{"compound": "gas-phase dissociative ionization e⁻ + SeMe(NHMe) → SeMe⁺ + NHMe + 2 e⁻", "method": "B2GP-PLYP-D3(BJ)//ωB97X-D3(BJ)", "remark": "not checked against measurements", "thermochemical reaction threshold ΔE(0 K) [eV]": 10.99}